CuFeO3 in No. 148 by r2SCAN+U+rVV10 => formation energy -1.11 eV/atom
rock-salt BaO in Fm-3m by AFQMC on cohesion (against r2SCAN+rVV10) => correction by AFQMC to the cohesive energy -0.25 eV per atom
Ti3W2MoB4 in No. 38 by PBEsol+DMFT at 600 K with a fixed double counting => magnetic ions' share of the states at the poorer edge of the gap by DMFT, taken as 0 if there is no gap or a wide band sets it 0.00 %
Al2VS4 in No. 164 by r2SCAN+rVV10 => density 2.77 g/cm³, energy above competing phases 15 meV/atom, cohesive energy 4.80 eV/atom